First-principles data

With GGA-PBEsol, we obtain for PtAl2 (P4/mmm, no. 123) an elastic stiffness constant C33 of 171.7 GPa and an elastic stiffness constant C44 of 57.21 GPa.